Calculated properties

formula  case  functional  remark  Δ(E_vac − E_VBM) relative to the bare film (bulk VBM, mean of the two faces) [eV]
freestanding ZrO2 membrane with (101) faces and 8 cation layers, derived from the polar oIII polymorph (Pca2_1)  polar axis c, with 3 HCl taken up on each face per 37 Å² cell  one-shot HSE06 on r2SCAN+rVV10 orbitals and geometries  not checked against measurements; it may have no barrier to the lower form; sensitive to the arrangement of H; only metastable  2.02